Computed values

PtSn3P2 (P1, triclinic), -2.4% biaxial strain in the (001) plane; LAK; density of states within about 0.4 eV of the Fermi level: 0.086 states/eV per atom
ordered NbAs0.5P0.5 (Cm, monoclinic), +2% uniaxial strain along [100]; GGA-PBE; calculated band gap: 0.00 eV
Se (Pmc2_1, orthorhombic), at 4.5 GPa; r²SCAN (remark: doubtful: it includes the strain energy of another functional's geometry); enthalpy relative to the C2/m structure: 8.66 meV/atom
Mg3Ag2Se4 (P-43m, cubic); rev-vdW-DF2; calculated band gap: 0.77 eV